Computed values

At the r2SCAN+rVV10 with HSE06 band edges level, a TeO2/Bi2Se3 heterobilayer shows an electron barrier from the lower sheet into the upper of 2.523 eV.
According to r2SCAN + spin-orbit coupling, tetragonal CrNi12Ge3 in #123 has a magnetic anisotropy constant of -0.057 MJ/m³ and a magnetic anisotropy energy of -0.063 meV per magnetic atom.